the Sc adatom on Sc/Si-terminated CrB-type ScSi(001) (ideal cut) was studied in PBEsol + transition-state theory with r²SCAN vibrations (remark: the same calculation in r2SCAN missed its lab check on pure metals' adatoms; uses lower magnetic states in which it wasn't relaxed), where its log10 of the defect diffusivity along [100] in cm²/s at 300 °C equals -12.0, its decimal logarithm of the thickness-weighted surface mass diffusivity δD in cm³/s at 100 °C, [100] direction, in the stoichiometric crystal equals -44.6, its decimal logarithm of the thickness-weighted surface mass diffusivity δD in cm³/s at 300 °C, [100] direction, in the stoichiometric crystal equals -32.3 and its decimal logarithm of the thickness-weighted surface mass diffusivity δD in cm³/s at 400 °C, [100] direction, in the stoichiometric crystal equals -28.9.

Within RPBE + transition-state theory with r²SCAN vibrations, the Ru adatom on hcp Ru(10-11) (ideal cut, lowest-energy termination) (remark: the same calculation in r2SCAN missed its lab check) is found to have a log10[D<sub>d</sub> (cm²/s)] across [010] at T = 300 °C of -11.0, a log10 δD_s (cm³/s) at 100 °C, ⊥ [010] of -32.1, a log10 δD_s (cm³/s) at 300 °C, ⊥ [010] of -24.3 and a log10 δD_s (cm³/s) at 400 °C, ⊥ [010] of -22.2.

the Al vacancy on Al-terminated θ-CuAl2(110) (surface atoms repositioned to the most stable arrangement identified in the cell of the ideal termination) was studied in r²SCAN + transition-state theory with r²SCAN vibrations (remark: this method missed its lab check on pure metals' adatoms; the path runs obliquely to this direction), where its log10[D<sub>d</sub> (cm²/s)] across [1-11] at T = 300 °C equals -8.4, its log10 of the mass-transfer surface diffusivity δ<sub>s</sub>·D<sub>s</sub> in cm^3/s across [1-11] at 100 °C, stoichiometric composition equals -26.4, its log10 of the mass-transfer surface diffusivity δ<sub>s</sub>·D<sub>s</sub> in cm^3/s across [1-11] at 300 °C, stoichiometric composition equals -20.8 and its log10 of the mass-transfer surface diffusivity δ<sub>s</sub>·D<sub>s</sub> in cm^3/s across [1-11] at 400 °C, stoichiometric composition equals -19.3.

Within RPBE + transition-state theory with r²SCAN vibrations, the Si-site vacancy at the Si/Zr-terminated surface of the CrB-type ZrSi(001) slab (ideal bulk-truncated surface) (remark: the same calculation in r2SCAN missed its lab check on pure metals' adatoms; may depend on the cell's size; this ideal face wouldn't be stable in equilibrium) is found to have a log10 of the defect diffusivity along [100] in cm²/s at 300 °C of -11.1, a decimal logarithm of the thickness-weighted surface mass diffusivity δD in cm³/s at 100 °C, [100] direction, in the stoichiometric crystal of -45.7, a decimal logarithm of the thickness-weighted surface mass diffusivity δD in cm³/s at 300 °C, [100] direction, in the stoichiometric crystal of -33.0 and a decimal logarithm of the thickness-weighted surface mass diffusivity δD in cm³/s at 400 °C, [100] direction, in the stoichiometric crystal of -29.4.

A Pt interstitial in Pt<sub>2</sub>Si (diplatinum silicide) [I4/mmm] was studied in PBEsol + transition-state theory with r²SCAN vibrations (remark: the same calculation in r2SCAN missed its lab check on diffusion in compounds), where its log₁₀(D<sub>d</sub> / cm² s⁻¹) of the defect itself at 300 °C, perpendicular to the c axis equals -10.1.

the Rh vacancy on Si-terminated B20 RhSi(110) (lowest-energy termination, no surface reconstruction) was studied in r²SCAN + transition-state theory with r²SCAN vibrations (remark: this method missed its lab check on pure metals' adatoms; a lower path may exist), where its log10 of the defect diffusivity along [001] in cm²/s at 300 °C equals -20.9, its decimal logarithm of the thickness-weighted surface mass diffusivity δD in cm³/s at 100 °C, [001] direction, in the stoichiometric crystal equals -49.0, its decimal logarithm of the thickness-weighted surface mass diffusivity δD in cm³/s at 300 °C, [001] direction, in the stoichiometric crystal equals -35.1 and its decimal logarithm of the thickness-weighted surface mass diffusivity δD in cm³/s at 400 °C, [001] direction, in the stoichiometric crystal equals -31.3.

Within r²SCAN + transition-state theory with r²SCAN vibrations, the W adatom on bcc W(310) (ideal cut) (remark: this method missed its lab check) is found to have a log10 of the defect diffusivity along [001] in cm²/s at 300 °C of -21.1, a log10 surface mass diffusivity δD [cm³/s], [001] direction, 100 °C of -42.7, a log10 surface mass diffusivity δD [cm³/s], [001] direction, 300 °C of -31.3 and a log10 surface mass diffusivity δD [cm³/s], [001] direction, 400 °C of -28.2.

Within RPBE + transition-state theory with r²SCAN vibrations, Pd–Si vacancy pair in Pd<sub>2</sub>Si (palladium silicide) [P-62m] (remark: the same calculation in r2SCAN missed its lab check on diffusion in compounds; the vibrations may not be converged with the k-points; a lower path may exist; may depend on the cell's size; the crystal distorts easily, so it may depend on the cell; may be far off, as the crystal is nearly unstable; an unusually small prefactor, for which the harmonic approximation is untested) is found to have a log10 of the defect diffusion coefficient along the c axis in cm²/s at 300 °C of -8.5.

Within PBEsol + transition-state theory with r²SCAN vibrations, a Si interstitial in W<sub>5</sub>Si<sub>3</sub> (pentatungsten trisilicide) [I4/mcm] (remark: the same calculation in r2SCAN missed its lab check on diffusion in compounds) is found to have a log₁₀(D<sub>d</sub> / cm² s⁻¹) of the defect itself at 300 °C, perpendicular to the c axis of -13.0.

Interstitial Cu in Cu3Al [Pmmn] (with the a axis shorter than b) was studied in RPBE + transition-state theory with r²SCAN vibrations (remark: the same calculation in r2SCAN missed its lab check on diffusion in compounds; the barrier is too low for transition-state theory), where its log10 of the defect diffusion coefficient along the b axis in cm²/s at 300 °C equals -2.2.

Within r²SCAN + transition-state theory with r²SCAN vibrations, the Li vacancy on Li-terminated L12 Al3Li(100) (surface atoms repositioned to the most stable arrangement identified in the cell of the ideal termination) (remark: this method missed its lab check on pure metals' adatoms; its lowest form is Al vacancy plus Al on Li's site; this form of the face wouldn't be stable in equilibrium) is found to have a common logarithm of the diffusion coefficient of the individual defect in cm²/s at 300 °C of -7.1, a decimal logarithm of the thickness-weighted surface mass diffusivity δD in cm³/s at 100 °C in the stoichiometric crystal of -21.3, a decimal logarithm of the thickness-weighted surface mass diffusivity δD in cm³/s at 300 °C in the stoichiometric crystal of -17.2 and a decimal logarithm of the thickness-weighted surface mass diffusivity δD in cm³/s at 400 °C in the stoichiometric crystal of -16.1.

Within RPBE + transition-state theory with r²SCAN vibrations, the Ir surface vacancy at the fcc Ir (210) surface (ideal bulk-truncated surface) (remark: the same calculation in r2SCAN missed its lab check on pure metals' adatoms; this ideal face wouldn't be stable in equilibrium) is found to have a log10 of the defect diffusivity along [001] in cm²/s at 300 °C of -13.0.